Compound; Space group; Case; Functional; Density of states within about 0.4 eV of the Fermi level [states/eV per atom]
Nb5PSi2; Fmmm, #69; V_Nb^× (4-fold site), 32-atom simulation cell; DFT-HSE06; 0.353